[PBEsol on HSE06 geometries] hexagonal GaN, pair made of Zn substituting for Ga and As substituting for N, charge 0, spin 1/2, about Cs symmetry, nucleus: Ga with 3 N at 1.92 to 1.93 Å and 1 As at 2.29 Å, 2.29 Å from the atom with the most spin (remark: the isotropic part lacks core polarization): A_iso(⁶⁹Ga) = -28.3 MHz, Ga-69 dipolar hyperfine constant A_dip (A∥ = A_iso + 2A_dip) = 2.92 MHz